Calculated properties

According to HSE, a substitutional Bi impurity at the Si site (Bi_{Si}) in tetragonal ordered Ge0.25Si0.75 [#115] (an ordered alloy, on the 2g site with 2 Si + 2 Ge neighbours at a mean 2.38 Å) has a r_min(Bi–Si), charge state q = +1 of 2.61 Å, a displacement of Bi from the lattice site in charge state +1 of 0.01 Å, a r_min(Bi–Si), charge state q = 0 of 2.64 Å and a displacement of Bi from the lattice site in charge state 0 of 0.03 Å.